{"formula": "polar orthorhombic (Pca21) ZrO2 with Cd on 3.12% of the cation sites and compensating vacancies on 1.56% of the O sites", "case": "stress-free, one quasi-random Zr31CdO63 cell", "xc": "DFT (LDA)", "remark": "not checked against measurements", "Hill bulk modulus [GPa]": 219, "Hill shear modulus [GPa]": 102}
{"formula": "O-deficient, Ni-doped monoclinic HfO2 (P21/c), 9.38% of cation sites holding Ni and 4.69% of O sites empty for charge neutrality", "case": "stress-free, one quasi-random Hf29Ni3O61 cell", "xc": "r2SCAN+rVV10", "remark": "not checked against measurements; an electronic state is unsure", "Hill bulk modulus [GPa]": 201, "Hill shear modulus [GPa]": 91}